{"compound": "one S atom on free-standing monolayer 1H-WS2 with one S vacancy in the upper face", "method": "HSE06-D3(BJ) on r²SCAN+rVV10 geometries", "remark": "r2SCAN+rVV10 missed the one such barrier measured; bonds of the sheet break open; the guest pulls one of the sheet's atoms from its place; the atom probably desorbs more easily than it passes; changing places with one of the sheet's atoms may be far easier; partly strain, at r2SCAN+rVV10's lattice constant", "barrier to pass through the sheet from where it lands, from above [eV]": 7.70, "penetration barrier from the landing site, approaching from below [eV]": 3.15}